r²SCAN run on MnCu4In (space group P63mc), (10-10) surface, 8.4 Å film finished: magnetic moment per atom = 0.69 Bohr magnetons per atom
r2SCANh run on NaMg7C12 (space group C2/m), close pair (remark: doubtful: the moment doesn't fit the electron count, so bands are partly filled on this k-mesh) finished: calculated largest energy gap near the Fermi level = 1.648 eV, calculated energy separation between the highest filled and lowest empty states = 0.000 eV, net magnetic moment of the simulation cell (spin only) = 1.5 Bohr magnetons, largest single-site spin moment (m_max) = 0.117 Bohr magnetons
HSE06 run on Sc4SbS2 (space group P21/m), neutral scandium vacancy defect (4-fold site), periodic cell with 28 atoms finished: D(E) averaged from about 0.4 eV below to about 0.4 eV above E_F = 0.410 states/eV per atom
r2SCAN+SOC run on Mo3WN2 (space group P-4m2), neutral native nitrogen interstitial, periodic cell with 24 atoms finished: D(E) averaged from about 0.4 eV below to about 0.4 eV above E_F = 0.508 states/eV per atom
r²SCAN run on Ba2OHI, (100) film, about 12 Å thick (on the ordered crystal's own axes), with Pb for the outermost Ba finished: E_vac − E_CBM = 2.12 eV
PBEsol run on hafnium disilicide(0001) surface (space group P6222), t_film = 11.3 Å finished: surface energy γ = 1.96 J m-2
r²SCAN run on gamma-TaNO finished: minimum interatomic distance = 1.913 Å
HSE06+D3(BJ) run on Hf2SeTe3 (space group Pm), 2D sheet, 3-layer slab (remark: doubtful) finished: calculated E_g = 0.22 eV